Calculated properties

vdW-DF-C09 predicts that hcp Ti (-1.6% biaxial strain in the (0001) plane) has a lowest Γ-point phonon frequency excluding acoustic modes (imaginary reported as negative) of 122.3 cm^-1.

PBE+U gives Nb$_{2}$SnNiO$_{8}$ (space group C2/m, no. 12) (-0.5% biaxial strain in the (001) plane) an electron effective mass of 1.73 m₀.

DFT (r2SCAN) gives Pb2NiWO6 (space group Fm-3m) (-1% uniaxial strain along [001]) a total magnetic moment per atom of 0.20 μB/atom.

DFT (PBE) gives PtRh (space group R$\bar{3}$m, no. 166) (on the lattice of CoPt) an electronic DOS in a window of about ±0.2 eV centered on the Fermi energy of 1.402 states/eV per atom and a mean carrier speed at the Fermi energy of 5.020 10⁵ m/s.

DFT (PBE) predicts that Mo$_{2}$W (space group Fmmm, no. 69) has a volume per atom of 15.9 Å³/atom.

DFT (PBEsol) predicts that B1 ScN (+3.38% shear strain between [110] and [001]) has a lowest Γ-point phonon frequency excluding acoustic modes (imaginary reported as negative) of 294.7 cm^-1.

HSE06@PBE gives a two-dimensional structure of Sn$_{3}$PbO$_{4}$ (remark: doubtful) an ionisation energy of 5.31 eV.

DFT (PBEsol) predicts that BiMnO3 (space group R3m) has a maximum local spin moment of 3.584 μB. In experiments on BiMnO3 (monoclinic perovskite, C2), the ordered moment is 3.2 μB (for Mn, 20 K, neutron powder diffraction).

MACE-MPA-0 (machine-learned potential) predicts that Y2ScAlO6 (space group P-6m2) has an enthalpy of formation of -3.52 eV atom⁻¹.

DFT (r2SCAN) gives AlInZn$_{2}$O$_{5}$ (space group P6$_{3}$/mmc, no. 194) (+1% biaxial strain in the (0001) plane) (remark: without LO-TO splitting) a maximum zone-center phonon frequency (no LO-TO splitting) of 753 cm^-1.

DFT (PBE) predicts that cubic Laves phase Co$_{2}$Nb (+2% biaxial strain in the (001) plane, other dimensions held) has an electronic DOS in a window of about ±0.2 eV centered on the Fermi energy of 1.743 states/eV per atom and an average in-plane stress (tensile positive) of 9.567 GPa.

DFT (PBE) gives WHfS$_{5}$ (space group I4mm, no. 107) (at 2 GPa) a volume per atom of 33.6 Å³/atom.

revTPSS gives hcp Ta (space group P6$_{3}$/mmc, no. 194) an electronic DOS in a window of about ±0.2 eV centered on the Fermi energy of 1.239 states/eV per atom.

DFT (PBEsol) gives ordered In$_{0.8}$Al$_{0.2}$P$_{0.6}$Sb$_{0.4}$ (space group R3m, no. 160) a volume per atom of 27.8 Å³/atom.

DFT (PBEsol) gives B2 NiBe an electronic DOS in a window of about ±0.2 eV centered on the Fermi energy of 0.482 states/eV per atom and a mean carrier speed at the Fermi energy of 4.303 10⁵ m/s.

DFT (PBE) predicts that HgSb$_{4}$ (space group P2$_{1}$/c, no. 14) has a B$_{0}$ of 19 GPa.

DFT (r2SCAN) predicts that YPbPSe (space group P4/mmm) has an electronic DOS in a window of about ±0.2 eV centered on the Fermi energy of 0.025 states/eV per atom.

PET-OMat-S (machine-learned potential) gives ordered Zn$_{0.875}$Mg$_{0.125}$ (space group P$\bar{6}$m2, no. 187) (remark: without LO-TO splitting) a maximum zone-center phonon frequency (no LO-TO splitting) of 272 cm^-1.

hybrid DFT (HSE06) gives wurtzite Si$_{0.5}$Ge$_{0.5}$ a calculated E$_{g}$ of 0.96 eV. As measured, Si0.5Ge0.5 (alloy, amorphous) has an optical gap of 1.45 eV (film, hydrogenated a-Si,Ge:H, about 50 at.% Ge, glow discharge, Tauc plot).

DFT (PBE) predicts that Cu$_{3}$Ni (space group Fm$\bar{3}$m, no. 225) has a mass per unit volume of 8.869 g/cc, an average nearest-neighbour interatomic distance of 2.475 angstrom, a length of lattice vector a of 5.716 angstrom and an average nearest-neighbor distance at the 8-coordinate Ni site of 2.475 angstrom.

DFT (r2SCAN) gives a two-dimensional structure of ZrS$_{2}$ (-0.75% biaxial strain in its plane) a calculated E$_{g}$ of 1.49 eV.

DFT (PBE) gives ordered Ge$_{0.5}$Si$_{0.5}$O$_{2}$ (space group Cmmm, no. 65) (+1.5% shear strain between [010] and [100]) a calculated E$_{g}$ of 2.70 eV.

PBEsol+U gives In6TeO12 (space group R-3) a volume per atom of 12.4 Å³/atom.

DFT (r2SCAN) gives SrC$_{2}$N$_{2}$S$_{2}$ (space group C2/c, no. 15) (-2% biaxial strain in the (001) plane) a maximum distance from S to its first-shell neighbors of 1.616 angstrom and an ε$_{⊥}$ (normal to the (001) plane) of 1.293 %.